DFT results

transition-state theory on r2SCAN+rVV10 (no better than guessing on published processes) run on bare W(110) versus amorphous Si3N4 with 4.3 NH2 and 4.3 NH per nm², initial uptake of dimethylbis(methylcyclopentadienyl)hafnium after the inhibitor aniline (100 Pa; a full layer wherever it stays), precursor partial pressure 10 Pa (remark: this method missed its lab check on sticking probabilities; first steps on ideal surfaces, not a film's selectivity; one patch of a glass that a learned potential made; the slab has a lower form; this approach missed its lab check on selectivity; uptake on W(110) is rough) finished: orders of magnitude by which uptake on W(110) is faster than on Si3N4 at 150 °C = 7.9, orders of magnitude by which uptake on W(110) is faster than on Si3N4 at 250 °C = 6.4, orders of magnitude by which uptake on W(110) is faster than on Si3N4 at 350 °C = 5.4